First-principles data

Formula	Symmetry	Theory	Remark	Result	experimental value
LuNiBC	P4/nmm	r²SCAN, from the Fermi surface	-	directionally averaged Drude plasma energy 3.42 eV	-
intermetallic CaBi	P6_3/mmc	PBEsol	-	bulk resistivity at room temperature 21.1 μΩ-cm	-
Cu2MnSi (copper manganese silicide)	I4/mmm	r2SCAN	-	magnetic moment 0.88 μ_B/atom	-
CsBaBi	Pnma	r²SCAN+rVV10	-	volume per atom 49.3 Å³ per atom	-
MgGa2N2 (magnesium gallium nitride)	R-3m	HSE06	-	ΔH_f -0.55 eV atom⁻¹	-
BaBi	P4/mmm	r²SCAN+rVV10	-	ΔH_f -1.04 eV atom⁻¹	-
V3MoP4 (vanadium molybdenum phosphide)	P-6m2	r2SCAN	-	bulk resistivity at room temperature 29.1 μΩ-cm	-
SrMgGa	P4/nmm	r2SCAN	-	current spin polarization P (majority minus minority) 0.0 %; lowest plasma frequency ω_p along any direction 1.84 eV; intraband plasma frequency maximised over crystal directions 4.56 eV; product of bulk resistivity and electron mean free path 18.6 10⁻¹⁶ Ω m²; ρλ along the best axis 13.4 10⁻¹⁶ Ω m²; resistivity × electron MFP, worst axis 79.4 10⁻¹⁶ Ω m²	-
intermetallic ZrAu3	Pmmn	r2SCAN	-	magnetic moment 0.00 μ_B/atom	-
MgNiN (magnesium nickel nitride)	P-6m2	r²SCAN+rVV10	-	ΔH_f -0.40 eV atom⁻¹	-
Y2CF2	P-3m1	r²SCAN+rVV10	-	volume per atom 14.6 Å³ per atom	-
NaRuBr3 (sodium ruthenium bromide)	R-3	HSE06	-	calculated band-gap energy 2.79 eV	-
intermetallic Pt3ZnGa2	P6/mmm	r2SCAN	-	calculated band-gap energy 0.00 eV	-
RhSbTe	P2_1/c	r2SCAN	-	magnetic moment 0.00 μ_B/atom	-
Lu4NH4	P3m1	r²SCAN+rVV10	-	energy width of the hyperbolic regime 0.11 eV; C*_ab 9; lightness index L* 62; redness (a*) 7; b* 6; minimum ħω_p over polarizations 0.92 eV	-
AcGaGeO5	Pbam	r²SCAN, averaged at 300 K	-	mean hole effective mass m_h* 1.61 m₀	-
Zr3CN2	P-3m1	PBEsol	-	ΔH_f -1.62 eV atom⁻¹	-
RbSnAs (rubidium tin arsenide)	P6_3mc	r²SCAN+rVV10	-	density ρ 4.64 g cm⁻³; energy relative to competing phases 29 meV per atom; atomisation energy per atom 2.91 eV atom⁻¹	-
LaPS	Pnma	r2SCAN	without LO-TO splitting	top zone-centre optical mode 443 cm-1	-
intermetallic LuInGa2	P4/mmm	PBE	-	density ρ 8.60 g cm⁻³; energy relative to competing phases 27 meV per atom; atomisation energy per atom 3.33 eV atom⁻¹; electronic density of states at the Fermi level N(E_F) 0.38 per eV per atom	-
CsHg2ScCl6 (cesium mercury scandium chloride)	C2/m	DD-r²SCANH with spin-orbit coupling	-	calculated band-gap energy 4.34 eV	-
W2MoS6	Cm	r²SCAN+D4	-	volume per atom 18.2 Å³ per atom	-
C49 titanium digermanide	-	PBEsol	-	square-wire resistivity ρ (w = 8 nm, T = 300 K) 39.2 μΩ-cm	-
KCu4S3 (potassium copper sulfide)	P4/mmm	r2SCAN	-	electrical resistivity due to phonon scattering at 300 K along the least resistive direction 59.69 μΩ-cm; ρ_max/ρ_min over crystal directions 5.58; ρ_ph(77 K) from Ziman's formula with r2SCAN 15.52 μΩ-cm; r2SCAN phonon-limited TCR at 300 K 0.35 % per K; τ_Drude (300 K, r2SCAN) 12.4 fs; Drude plasma frequency calculated with r2SCAN 2.19 eV	-
intermetallic LaY	P4/mmm	r2SCAN	-	density ρ 5.35 g cm⁻³; atomisation energy per atom 3.98 eV atom⁻¹; electronic density of states at the Fermi level N(E_F) 1.194 per eV per atom	-
ScSCl	P3m1	rev-vdW-DF2	-	density ρ 2.71 g cm⁻³	-
intermetallic ScAuZn2	F-43m	PBEsol	-	calculated band-gap energy 0.00 eV	-
Rb2CuVS4 (rubidium copper vanadium sulfide)	Fddd	HSE06	-	calculated smallest direct gap 2.59 eV	-
thallous bromide (TlBr)	Cmcm	r²SCAN+rVV10	-	density ρ 7.22 g cm⁻³; energy relative to competing phases 9 meV per atom; atomisation energy per atom 2.86 eV atom⁻¹	TlBr (CsCl type, Pm-3m): cohesive energy 2.389 eV per atom; TlBr (Pm-3m): density 7.5 g/cm³ (298 K)
CaRhZnH (calcium rhodium zinc hydride)	P-6m2	a learned potential, which relaxed it where DFT didn't	-	MLIP-optimized volume 15.25 Å³ per atom; MLIP formation energy of the MLIP-relaxed structure -0.443 eV atom⁻¹; ΔE_hull from MLFF-only structural relaxation 86 meV per atom	-
intermetallic Nb2Sn	I4/mmm	r2SCAN	-	magnetic moment 0.00 μ_B/atom	-
TlMnIO6	P312	r²SCAN+U, averaged at 300 K	-	mean hole effective mass m_h* 0.70 m₀	-